Calculated properties

Task: estimate the HSE06 result for Ca26HgO54 [I4/mmm].
Answer: calculated E_gap with SO coupling 3.00 eV

Task: estimate the HSE06 result for O12Sr4TiZr3 [P-1].
Answer: calculated E_gap with SO coupling 4.24 eV

Q: What does HSE06 give for Ca26O54Pb [I4/mmm]?
A: The calculated E_gap with SO coupling is 4.46 eV.

Task: estimate the r2SCANh result for La12O28Sb3Ta [C2/m].
Answer: calculated E_gap with SO coupling 4.85 eV, theoretical density 6.72 g cm⁻³ and formation energy ΔEcp relative to the most competing phases 0 meV atom⁻¹

Q: What does r2SCANh give for In7O28SbSi8 [C2]?
A: The calculated E_gap with SO coupling is 3.34 eV, the theoretical density is 5.03 g cm⁻³ and the formation energy ΔEcp relative to the most competing phases is 22 meV atom⁻¹.

Task: estimate the r2SCANh result for GeO40Pb24Ti7 [P1].
Answer: calculated E_gap with SO coupling 3.43 eV, theoretical density 7.75 g cm⁻³ and formation energy ΔEcp relative to the most competing phases 29 meV atom⁻¹

Task: estimate the HSE06 result for Hf3O12Pb4Ti [Pm].
Answer: calculated E_gap with SO coupling 3.62 eV

Task: estimate the HSE06 result for Pr12Si5Se28 [P1] (remark: 4f levels left out).
Answer: calculated E_gap with SO coupling 1.55 eV

Task: estimate the r2SCANh result for La12O28PSb3 [C2/m].
Answer: calculated E_gap with SO coupling 4.11 eV, theoretical density 6.51 g cm⁻³ and formation energy ΔEcp relative to the most competing phases 82 meV atom⁻¹

Task: estimate the HSE06 result for O12RaSr3Ti4 [Im-3m].
Answer: calculated E_gap with SO coupling 3.29 eV

Task: estimate the HSE06 result for C36Ga12N11PSi36 [Cm].
Answer: calculated E_gap with SO coupling 3.44 eV

Q: What does HSE06+D3 give for C7F8N8S8SiSn8 [Cm]?
A: The calculated E_gap with SO coupling is 2.49 eV, the theoretical density is 3.37 g cm⁻³ and the formation energy ΔEcp relative to the most competing phases is 386 meV atom⁻¹.

Q: What does HSE06 give for La24O60ThTi11 [Pm]?
A: The calculated E_gap with SO coupling is 5.02 eV.

Task: estimate the r2SCANh result for CaIn8Mg15N32P8 [P1].
Answer: calculated E_gap with SO coupling 3.03 eV, theoretical density 4.38 g cm⁻³ and formation energy ΔEcp relative to the most competing phases 24 meV atom⁻¹

Q: What does HSE06 give for Ba5O96SrTa36 [C2]?
A: The calculated E_gap with SO coupling is 3.79 eV.

Task: estimate the r2SCANh result for Al27As17BiCu9Se18 [Pmm2].
Answer: calculated E_gap with SO coupling 1.88 eV, theoretical density 4.33 g cm⁻³ and formation energy ΔEcp relative to the most competing phases 28 meV atom⁻¹

Task: estimate the r2SCANh result for Bi8Cd16O48Sb7Ta [R3].
Answer: calculated E_gap with SO coupling 3.03 eV, theoretical density 7.99 g cm⁻³ and formation energy ΔEcp relative to the most competing phases 35 meV atom⁻¹

Task: estimate the HSE06 result for CO32S7Te8 [P1].
Answer: calculated E_gap with SO coupling 4.22 eV, theoretical density 3.97 g cm⁻³ and formation energy ΔEcp relative to the most competing phases 107 meV atom⁻¹

Q: What does r2SCANh give for Ga8Mg4N16SiSn3 [I-4m2]?
A: The calculated E_gap with SO coupling is 2.72 eV, the theoretical density is 5.44 g cm⁻³ and the formation energy ΔEcp relative to the most competing phases is 56 meV atom⁻¹.

Q: What does HSE06 give for Ag16Al7B8O32Y [I-4]?
A: The calculated E_gap with SO coupling is 1.86 eV, the theoretical density is 6.05 g cm⁻³ and the formation energy ΔEcp relative to the most competing phases is 100 meV atom⁻¹.

Q: What does HSEsol give for Cl32Mg3SnTl24 [Pm-3m]?
A: The calculated E_gap with SO coupling is 2.93 eV, the theoretical density is 5.19 g cm⁻³ and the formation energy ΔEcp relative to the most competing phases is 16 meV atom⁻¹.

Task: estimate the r2SCANh result for Ca8HfO40Ti15 [Cm].
Answer: calculated E_gap with SO coupling 4.35 eV, theoretical density 3.76 g cm⁻³ and formation energy ΔEcp relative to the most competing phases 41 meV atom⁻¹

Task: estimate the HSE06 result for GaIn7P8 [F-43m].
Answer: calculated E_gap with SO coupling 1.37 eV

Task: estimate the r2SCAN's bands with HSE06's correction to the gap (with spin-orbit coupling) result for orthorhombic Y2Mo3O12 [Pbcn] (temperature: 300, carriers: electrons, doping: 19).
Answer: calculated E_gap with SO coupling 5.47 eV
Experimentally, Y2Mo3O12 (phase not stated) has an optical gap of 4.1 eV (undoped, sol-gel sample, absorbs water, optical absorption).

Task: estimate the HSE06 result for KNaBi2Ti4O12 [R3].
Answer: calculated E_gap with SO coupling 3.88 eV

Task: estimate the r2SCANh result for Ca7CdGe16O40 [Cm].
Answer: calculated E_gap with SO coupling 4.64 eV, theoretical density 5.30 g cm⁻³ and formation energy ΔEcp relative to the most competing phases 1 meV atom⁻¹

Q: What does r2SCANh give for Ag16AsGa15S24Te8 [P1]?
A: The calculated E_gap with SO coupling is 1.85 eV, the theoretical density is 5.09 g cm⁻³ and the formation energy ΔEcp relative to the most competing phases is 46 meV atom⁻¹.

Q: What does r2SCANh give for MgN24Ta8Zn15 [P1]?
A: The calculated E_gap with SO coupling is 3.44 eV, the theoretical density is 7.66 g cm⁻³ and the formation energy ΔEcp relative to the most competing phases is 4 meV atom⁻¹.

Task: estimate the HSE06 result for Mg15HgB144N16 [R3m].
Answer: calculated E_gap with SO coupling 2.08 eV

Task: estimate the r2SCANh result for Cu24NbSe32Ta7 [P-43m].
Answer: calculated E_gap with SO coupling 2.31 eV, theoretical density 6.11 g cm⁻³ and formation energy ΔEcp relative to the most competing phases -1 meV atom⁻¹

Task: estimate the r2SCANh result for Bi7GaIn8O24 [P1].
Answer: calculated E_gap with SO coupling 3.48 eV, theoretical density 8.51 g cm⁻³ and formation energy ΔEcp relative to the most competing phases 70 meV atom⁻¹

Q: What does r2SCANh give for Ca7In16O32Zn [P-43m]?
A: The calculated E_gap with SO coupling is 3.38 eV, the theoretical density is 5.73 g cm⁻³ and the formation energy ΔEcp relative to the most competing phases is 18 meV atom⁻¹.